DFT results

compound & space group & system & theory & remark & result \\
\hline
L12 TiAl3 & Pm-3m & dilute Sn solute & r²SCAN & it replaces Al & solution enthalpy at the solid solubility limit 1.12 eV; ΔV 7.9 Å³ per solute atom \\
Y2SiO4(CO3) & P-1 & (100) surface, ending in O over 2 O, from the bulk band edges & r²SCAN & - & ionization potential 7.6 eV \\